According to r²SCAN+rVV10, In5SnBi4 (P4/mmm) has a calculated energy gap including spin-orbit interaction of 0.00 eV.

At the r2SCAN level, Tl4MnIn3S8 (R-3m) shows a calculated energy gap including spin-orbit interaction of 0.00 eV.

At the r2SCAN level, HfTiAs2 (R3m) shows a calculated energy gap including spin-orbit interaction of 0.00 eV.

According to r2SCAN, Sc3Ir2PdSn3 (P-62m) has a calculated energy gap including spin-orbit interaction of 0.00 eV.

According to r2SCAN, Y3PtAl3Si2 (P-62m) has a calculated energy gap including spin-orbit interaction of 0.00 eV.

According to r2SCAN, Ni2Ta9Se6 (P-62m) has a calculated energy gap including spin-orbit interaction of 0.00 eV.

According to r2SCAN, TaW2Mo (F-43m) has a calculated energy gap including spin-orbit interaction of 0.00 eV.

At the r2SCAN level, YPt3Si (I4mm) shows a calculated energy gap including spin-orbit interaction of 0.00 eV.